Calculated properties

With hybrid DFT (HSE06), we obtain for Be8Ta3Ti (Fmmm) a lowest optical-branch frequency at the BZ center (negative for an imaginary mode) of -47.47 1/cm.